DFT results

Calculations on GaMnCuTe4 [P4122] with r2SCAN+rVV10 yield a formation energy of -0.27 eV/atom.

Calculations on ZnCo4Fe3 [P4/mmm] with r²SCAN yield a formation energy of -0.15 eV/atom.

Calculations on NiCo3Mg2 [R-3m] with r²SCAN yield a formation energy of -0.01 eV/atom.

With r²SCAN, we obtain for CoGaIO6 [P-31c] a formation energy of -0.97 eV/atom.

With r²SCAN, we obtain for Pt2PdIrBa8 [Cmmm] a formation energy of -0.52 eV/atom.

Calculations on PuBiCs2O6 [Fm-3m] with r²SCAN yield a formation energy of -2.02 eV/atom.

Calculations on Al3PdZr2 [R-3m] with r²SCAN yield a formation energy of -0.75 eV/atom.

With r²SCAN, we obtain for CrCm6Ge2S14 [P1] a formation energy of -1.70 eV/atom.

Calculations on PdIrRhFe [P4mm] with r²SCAN yield a formation energy of -0.05 eV/atom.

With r²SCAN, we obtain for CoMn [Imma] a formation energy of -0.10 eV/atom.

With r²SCAN, we obtain for In6CuRh5 [P2/m] a formation energy of -0.41 eV/atom.

Calculations on Zr7Mg5 [Cm] with r²SCAN yield a formation energy of 0.04 eV/atom.